crystal & symmetry & case & theory & M$_{tot}$ per cell [μ_B] & largest local magnetic moment (spin contribution) [μ_B] \\
\hline
ZrSiC$_2$ & No. 156 & substitutional La impurity at the Zr site (LaZr) (site 1 of 2), 1 in 8 & PBE & 0.992 & 0.303 \\